LDA predicts that Bi2ScSbTe6 (#160) has a calculated minimum direct band gap of 0.475 eV.

r2SCAN gives Al2GaYO6 (#155) a calculated minimum direct band gap of 3.188 eV.